Computed values

NiRh3O8 (space group Fmmm) was studied in r2SCAN (remark: the magnetic order is undecided), where its net moment equals 0.15 μB per atom.

Within r²SCAN+rVV10, Li4Zn2AlSbS8 (space group C2) is found to have a net moment of 0.00 μB per atom.

Within r2SCAN, trigonal MgHf3N (space group P-3m1) is found to have a net moment of 0.00 μB per atom.

Within r2SCAN, cubic Ta3MoNi2N (space group Fd-3m) is found to have a net moment of 0.00 μB per atom.

Within r2SCAN, rhombohedral CdAlSbSe (space group R3m) is found to have a net moment of 0.00 μB per atom.

rhombohedral LiCuZnTe2 (space group R3m) was studied in r2SCAN, where its net moment equals 0.00 μB per atom.

Within r2SCAN, SrCa2Al2N4 (space group Cc) is found to have a net moment of 0.00 μB per atom.

rhombohedral Ca2CuO2Cl (space group R-3m) was studied in r2SCAN, where its net moment equals 0.00 μB per atom.

rhombohedral Ba4Sc3TcO12 (space group R-3m) was studied in r2SCAN, where its net moment equals 0.00 μB per atom.

Within r²SCAN+rVV10, cubic Na3Ca2Th3F18 (space group Im-3m) is found to have a net moment of 0.00 μB per atom.

tetragonal K3SiH3S2 (space group I4cm) was studied in HSEsol, where its net moment equals 0.00 μB per atom.

Within r2SCAN, Pr10H3(SeH)3Se12 (space group P63/m) (remark: 4f moments left out) is found to have a net moment of 0.00 μB per atom.

hexagonal Li2AlNbO4 (space group P63/mmc) was studied in r2SCAN, where its net moment equals 0.00 μB per atom.

Within r2SCAN, LiTa2N3 (space group P63/mcm) is found to have a net moment of 0.00 μB per atom.

hexagonal LaHf2N3 (space group P63mc) was studied in r2SCAN, where its net moment equals 0.00 μB per atom.

Within r²SCAN+rVV10, rhombohedral KBaPdTaO6 (space group R3m) is found to have a net moment of 0.00 μB per atom.

MgHfN2 (space group P-6) was studied in r2SCAN, where its net moment equals 0.00 μB per atom.

CsNa2Sb (space group Fm-3m) was studied in HSE06+D3, where its net moment equals 0.00 μB per atom.

monoclinic Ti2Ir3Zn (space group C2/m) was studied in PBEsol, where its net moment equals 0.00 μB per atom.

orthorhombic Lu3Ru2Ge3 (space group Cmcm) was studied in r2SCAN, where its net moment equals 0.00 μB per atom.

Within r²SCAN+rVV10, rhombohedral CaRh(OH)Te2 (space group R3m) is found to have a net moment of 0.00 μB per atom.

Within r2SCAN, trigonal Sc(SH)S (space group P3m1) is found to have a net moment of 0.00 μB per atom.

rhombohedral NaSn2As2 (space group R-3m) was studied in LDA, where its net moment equals 0.00 μB per atom.

Within r²SCAN+U, monoclinic Li7Ti4O12 (space group P2/m) (remark: the magnetic order is undecided) is found to have a net moment of 0.04 μB per atom.